DFT results

At the transition-state theory on optB88-vdW//r2SCAN+rVV10 (no better than guessing on published processes) level, the initial uptake of tetrakis(ethylmethylamido)hafnium with no inhibitor on bare Cu(111) versus α-cristobalite SiO2(101) with 4.9 Si-H per nm² (precursor partial pressure 10 Pa) (remark: r2SCAN+rVV10 missed its lab check on sticking probabilities; first steps on ideal surfaces, not a film's selectivity; the limits are for a further step that takes 1 s or no time; this approach missed its lab check on selectivity; uptake on Cu(111) may be too high) shows a log10(r_Cu(111) / r_H:cristobalite), lower limit, at 150 °C of 7.7, a log10(r_Cu(111) / r_H:cristobalite), lower limit, at 250 °C of 8.1, a log10(r_Cu(111) / r_H:cristobalite), lower limit, at 350 °C of 8.1, a log10 uptake-rate ratio Cu(111) / H-terminated cristobalite, upper limit, at 150 °C of 14.9, a log10 uptake-rate ratio Cu(111) / H-terminated cristobalite, upper limit, at 250 °C of 14.0 and a log10 uptake-rate ratio Cu(111) / H-terminated cristobalite, upper limit, at 350 °C of 13.0.